{"formula": "alpha-cristobalite SiO2 (101) surface, single silanol coverage 4.9 /nm²", "case": "reaction O-SiMe2(NMe2)* + H → O-SiMe(NMe2)* + CH4 (ligand's removal by a hydrogen atom; following O-H* + SiMe2(NMe2)2 → O-SiMe2(NMe2)* + HNMe2; the grafted Si is bonded to one O of the surface), 1.63 nm² surface cell", "xc": "r²SCAN+rVV10", "remark": "not checked against measurements", "Ea from the adsorbed state [eV]": 1.10, "ΔETS with reactants at infinite separation as reference [eV]": 1.05, "backward barrier from the adsorbed products [eV]": 1.88, "overall energy barrier including desorption (largest rise from any state to a later one) [eV]": 1.10}
{"formula": "clean Si(001)-2×1", "case": "reaction SiH3Cl(g) → SiH2Cl* + H* (dissociative adsorption) at neighbouring atoms of two dimers in one row (bare Si and bare Si), 2.36 nm² cell", "xc": "RPBE//r²SCAN+rVV10", "remark": "r2SCAN+rVV10 missed its lab check on barriers; the path was followed in a higher electronic state", "Ea from the adsorbed state [eV]": 0.46, "ΔETS with reactants at infinite separation as reference [eV]": 0.45, "reverse activation barrier Ea(rev) [eV]": 1.78}
{"formula": "H-terminated Si0.5Ge0.5(001)-(2×1)", "case": "reaction H* + H* → H2(g) (recombinative desorption) at the two atoms of one dimer (Si-H and Si-H), 2.46 nm² surface cell", "xc": "RPBE//r²SCAN+rVV10", "remark": "r2SCAN+rVV10 missed its lab check on barriers; one random arrangement of the alloy", "activation energy Ea [eV]": 2.49, "backward barrier from the adsorbed products [eV]": 0.73}